Computed values

crystal	case	method	remark	result
amorphous HfO2 with 6.7 OH per nm²	reaction O-H* + GaCl3 → O-GaCl2* + HCl at a full inhibitor layer of (dimethylamino)trimethylsilane (bound by SiMe3(NMe2) + H* → SiC3H9* + C2H7N; 2.5 per nm²), less one molecule per cell,, 1.19 nm² cell	ωB97M-V//r²SCAN+rVV10	not checked against measurements; from a constrained structure, not a true saddle; one patch of a glass that a learned potential made; the true top may be higher	E_TS relative to the separated reactants -1.43 eV; ΔE_TS, inhibited minus uninhibited surface, each at its best site -0.27 eV
disordered RuO2 layer on Ru(0001), with 3.8 OH per nm² (a model of ruthenium's native oxide)	reaction O-H* + Mo(NtBu)2(NMe2)2 → O-Mo(NtBu)2(NMe2)* + HNMe2 (Mo(NtBu)2(NMe2)2 = bis(tert-butylimido)bis(dimethylamido)molybdenum), 1.57 nm² cell	r²SCAN+rVV10	one patch of a glass that a learned potential made	Bader charge of the reacting H atom at the transition state 0.57 e; Bader charge of the reacting Mo atom at the transition state 2.23 e; Bader charge of the reacting N atom at the transition state -1.15 e